{"compound": "cubic GaCo7", "space_group": "Fm-3m", "method": "r2SCAN", "Co 3d projected DOS at the Fermi level (states/eV per Co atom)": 0.80, "Ga 4s projected DOS at the Fermi level (states/eV per Ga atom)": 0.024, "Ga 4p projected DOS at the Fermi level (states/eV per Ga atom)": 0.19}